Computed values

At the WC level, a neutral H interstitial in NbRhPtZn in I-4m2 (32-atom cell) shows a DOS within ~0.4 eV of E_F of 0.519 states/eV per atom.
At the vdW-DF-cx level, Ta substituting for Hf in Hf2V3Fe in R-3m (1 in 8) shows a DOS within ~0.4 eV of E_F of 0.932 states/eV per atom.